Computed values

Compound  Space group  Theory  E_onset (direct absorption, α = 1/μm) [eV]  Theoretical onset–gap separation (E_onset − E_gap) [eV]  E_onset (direct absorption, α = 10/μm) [eV]  α_dir(589 nm) [per μm]  η_max of an ideal 0.5 μm thick solar cell (direct transitions only) [%]
Ba1 F6 Mn1  R-3, No. 148  r²SCAN+U shifted to the HSE06 gap  5.67  0.13  6.32  0.00  0.0
C6H38B2MgN18  R-3, No. 148  r²SCAN+rVV10 shifted to the HSE06 gap  6.52  0.21  6.65  0.00  0.0
Li2Cr2O7·2H2O  C2/c, No. 15  r²SCAN shifted to the HSE06 gap  4.25  0.14  4.39  0.00  0.0
F12 P2 Pb1  P-4m2, No. 115  r²SCAN shifted to the HSE06 gap + SOC  6.84  0.03  6.88  0.00  0.0
C6H5NO4S  P21/c, No. 14  r²SCAN+rVV10 shifted to the HSE06 gap  3.33  0.00  3.46  0.00  2.1
C11H16N4O5  P21  r²SCAN+rVV10 shifted to the HSE06 gap  5.41  0.21  5.63  0.00  0.0
HgBr2  Cmc21  r²SCAN+rVV10 shifted to the HSE06 gap  3.67  0.36  4.15  0.00  1.0
Al2 Ca1 Ge1 O6  C2/c, No. 15  r²SCAN shifted to the HSE06 gap  5.32  0.08  6.79  0.00  0.0